Simulation summary

W2NbMo (P-1) / r²SCAN+SOC / average volume per atom 16 A^3/atom
V2W (I4/mmm), keeping the Ta2W lattice / r2SCAN (remark: without LO-TO splitting) / ω_max(Γ) 195 cm^-1